Simulation summary

When ScNi₂Si (P6₃/mmc) is calculated with r2SCAN, the ε″ (interband, 0.5 eV) is 22, the ε″ (interband, 0.75 eV) is 36, the ε″ (interband, 1 eV) is 39, the ε″ (interband, 1.25 eV) is 20, the ε″ (interband, 1.5 eV) is 14 and the ε″ (interband, 2 eV) is 11.
When ZrTiCN (R3m) is calculated with r2SCAN, the ε″ (interband, 3 eV) is 10 and the ε″ (interband, 5 eV) is 9.9.
When CaLaY₂Sb₄ (P2/m) is calculated with r2SCAN+rVV10, the ε″ (interband, 3 eV) is 7.4 and the ε″ (interband, 5 eV) is 8.9.
We ran r2SCAN on Sr₃Pd₂Sn₄ (C2/m) and found that its ε″ (interband, 3 eV) is 12 and its ε″ (interband, 5 eV) is 6.0.
When HfTi2Nb (P4/mmm) is calculated with r2SCAN, the ε″ (interband, 3 eV) is 15 and the ε″ (interband, 5 eV) is 11.
When Cu₂ZnSbS₄ (I-42m) is calculated with r2SCAN, the ε″ (interband, 3 eV) is 6.2 and the ε″ (interband, 5 eV) is 6.8.
When ordered Co₃Ge₀.₅Si₀.₅ (P4/mmm) is calculated with r2SCAN, the ε″ (interband, 0.5 eV) is 20, the ε″ (interband, 0.75 eV) is 11, the ε″ (interband, 1 eV) is 9.1, the ε″ (interband, 1.25 eV) is 10, the ε″ (interband, 1.5 eV) is 16 and the ε″ (interband, 2 eV) is 28.
We ran r2SCAN on TiNb₃Sn₂B₂ (P3m1) and found that its ε″ (interband, 3 eV) is 18 and its ε″ (interband, 5 eV) is 14.
We ran r2SCAN on MgTiPdAu (F-43m) and found that its ε″ (interband, 0.5 eV) is 74, its ε″ (interband, 0.75 eV) is 28, its ε″ (interband, 1 eV) is 19, its ε″ (interband, 1.25 eV) is 17, its ε″ (interband, 1.5 eV) is 15 and its ε″ (interband, 2 eV) is 14.
We ran r2SCAN on TiMnRuGe (I-4m2) and found that its ε″ (interband, 3 eV) is 22 and its ε″ (interband, 5 eV) is 12.
We ran r2SCAN on ScRuSb (Pnma) and found that its ε″ (interband, 3 eV) is 14 and its ε″ (interband, 5 eV) is 8.7.
We ran r2SCAN on Ni₅Ge₃ (Cmmm) and found that its ε″ (interband, 3 eV) is 10 and its ε″ (interband, 5 eV) is 14.
When Zr₂TiZn₅ (I4/mmm) is calculated with r2SCAN, the ε″ (interband, 0.5 eV) is 57, the ε″ (interband, 0.75 eV) is 41, the ε″ (interband, 1 eV) is 29, the ε″ (interband, 1.25 eV) is 28, the ε″ (interband, 1.5 eV) is 25 and the ε″ (interband, 2 eV) is 21.
We ran r2SCAN on ScTiCu (P4/nmm) and found that its ε″ (interband, 3 eV) is 9.1 and its ε″ (interband, 5 eV) is 6.7.
When CaMg₃Pd₂ (P6/mmm) is calculated with r2SCAN, the ε″ (interband, 0.5 eV) is 51, the ε″ (interband, 0.75 eV) is 60, the ε″ (interband, 1 eV) is 35, the ε″ (interband, 1.25 eV) is 24, the ε″ (interband, 1.5 eV) is 13 and the ε″ (interband, 2 eV) is 5.8.
When YZrCu (Cmcm) is calculated with r2SCAN, the ε″ (interband, 3 eV) is 9.9 and the ε″ (interband, 5 eV) is 8.1.